* bilayer of GaSe-type In2SeTe (Se-In-In-Te from the bottom) in AbbA CbbC stacking, stacking notation starts at the bottom, capitals mark anions: DFT-LDA (remark: not checked against measurements) energy relative to AbbA BaaB stacking -12.43 meV per unit cell, interlayer spacing between the facing atomic planes 2.866 Å, electrostatic potential step (vacuum above minus below) 422.6 mV, interlayer shear mode of rigid layers 16.2 cm-1, interlayer breathing mode of rigid layers 22.2 cm-1
* bilayer of GaSe-type In2SSe (Se-In-In-S from the bottom) on GaSe-type In2SSe (S-In-In-Se from the bottom) midway between AbbA BaaB and AbbA CbbC stacking, stacking notation starts at the bottom, capitals mark anions: r2SCAN+rVV10 (remark: not checked against measurements) energy relative to AbbA BaaB stacking 17.68 meV per unit cell, interlayer spacing between the facing atomic planes 3.286 Å
* bilayer of GaSe-type Ga2SSe (S-Ga-Ga-Se from the bottom) midway between AbbA BaaB and AbbA CbbC stacking, stacking notation starts at the bottom, capitals mark anions: DFT-LDA (remark: not checked against measurements) energy relative to AbbA BaaB stacking 13.94 meV per unit cell, interlayer spacing between the facing atomic planes 3.203 Å, electrostatic potential step (vacuum above minus below) 420.6 mV